With RPBE, we obtain for Pt6 cluster adsorbed on the bare theta-TaN(0001) surface with Ta termination (unreacted with the surface) (remark: the same calculation in r2SCAN+rVV10 missed its lab check; a larger cell may hold a lower, longer shape) an energy of the heaped or upright form less the flat-lying form of 2.10 eV.